First-principles data

(-111)-oriented monoclinic HfO2 after surface hydroxylation (2.3 × 10¹⁴ terminal and 2.3 × 10¹⁴ bridging OH groups/cm²), surface Hf atom (bonded to 6 O, and to N of the adsorbate; 1.7 Å below the adsorbate-free surface's top heavy atom; one of 2 alike) beside intact adsorbed Hf(NMe2)4, adsorbate coverage of 0.76 per nm²
functional: r²SCAN ΔSCF on r²SCAN+rVV10 geometries
remark: its lab check passed, but had no case like this; its calibration, in a metal, may not carry over; at best metastable, as a reacted form is lower; less sure for a transition metal in a compound
Hf 4f7/2 binding energy (referenced to the vacuum level of the adsorbate-free surface, calibrated to one measured line): 21.28 eV